Calculated properties

r²SCAN gives rock-salt BaO an energy offset between the first and second valence bands of 0.14 eV.

r2SCAN+rVV10 gives C₆H₁₂O₆ (P2₁) an energy offset between the first and second valence bands of 0.00 eV.

r²SCAN gives Ba₆Sc₂W₃O₁₈ (R3̄m) an energy offset between the first and second valence bands of 0.00 eV.

r2SCAN+rVV10 gives CsInSnBr₄ (I4mm) an energy offset between the first and second valence bands of 1.98 eV.

r2SCAN+rVV10 gives C₄H₁₀Cl₂N₆O₄Zn (P2₁/c) an energy offset between the first and second valence bands of 0.00 eV.

r2SCAN+rVV10 predicts that CH₈N₃O₃P (P2₁) has an energy offset between the first and second valence bands of 0.00 eV.

r2SCAN+rVV10 predicts that Rb₃OF (C2/c) has an energy offset between the first and second valence bands of 0.00 eV.

r2SCAN+rVV10 gives Ca₂GeSe₄ (Pnma) an energy offset between the first and second valence bands of 0.00 eV.

r²SCAN gives post-perovskite NaZnF3 (Cmcm) an energy offset between the first and second valence bands of 0.16 eV.

r2SCAN+rVV10 predicts that C14H15Cl2NS (P-1) has an energy offset between the first and second valence bands of 0.01 eV.

r2SCAN+rVV10 gives C₁₃H₉AgN₄O₃ (Cc) an energy offset between the first and second valence bands of 0.00 eV.

r2SCAN+rVV10 gives SrSn₃Cl₈ (Pm3̄m) an energy offset between the first and second valence bands of 0.00 eV.

r²SCAN gives Ca₃Ti₂O₇ (Cmcm) an energy offset between the first and second valence bands of 0.00 eV.

r²SCAN gives La₂Mo₂O₉ (P1) an energy offset between the first and second valence bands of 0.01 eV.

r2SCAN+rVV10 predicts that Na₂MgSiSe₄ (I4̄) has an energy offset between the first and second valence bands of 0.00 eV.

r2SCAN+rVV10 gives ZnZrCl₆ (P3̄1c) an energy offset between the first and second valence bands of 0.00 eV.

r2SCAN+rVV10 gives Rb2SnI2Cl2 (I4/mmm) an energy offset between the first and second valence bands of 1.80 eV.

r2SCAN+rVV10 predicts that ZnTc2O8 (P-3m1) has an energy offset between the first and second valence bands of 0.00 eV.

r²SCAN gives CsTlW₂O₈ (P3̄m1) an energy offset between the first and second valence bands of 0.00 eV.

r2SCAN+rVV10 gives HgGaAlSe₄ (I4̄) an energy offset between the first and second valence bands of 0.00 eV.

r2SCAN+rVV10 predicts that C₁₀H₁₇NO₃ (P2₁) has an energy offset between the first and second valence bands of 0.00 eV.

r2SCAN+rVV10 gives C₂₆H₁₆F₈P₂ (P1̄) an energy offset between the first and second valence bands of 0.47 eV.

r²SCAN gives LaAcH6 (R-3m) an energy offset between the first and second valence bands of 2.39 eV.

r²SCAN predicts that YTiF₇ (P2₁/c) has an energy offset between the first and second valence bands of 0.00 eV.

r2SCAN+rVV10 predicts that C₂₄H₃₅I₂NO₅ (P1) has an energy offset between the first and second valence bands of 0.02 eV.

r2SCAN+rVV10 gives AgBi3Se5 (C2/m) an energy offset between the first and second valence bands of 0.30 eV.

r2SCAN+rVV10 predicts that Cs2TbYS4 (P-3m1) has an energy offset between the first and second valence bands of 0.00 eV.

r²SCAN predicts that La₂SeF₄ (R3̄m) has an energy offset between the first and second valence bands of 0.00 eV.

r²SCAN predicts that Na₃Rh₃SnO₈ (R3̄m) has an energy offset between the first and second valence bands of 0.13 eV.

r²SCAN predicts that KLaFe(CN)6 (P-31c) has an energy offset between the first and second valence bands of 0.00 eV.

r²SCAN predicts that HfZnPN (R-3m) has an energy offset between the first and second valence bands of 0.00 eV.

r²SCAN predicts that SrYAgS3 (C2/m) has an energy offset between the first and second valence bands of 0.56 eV.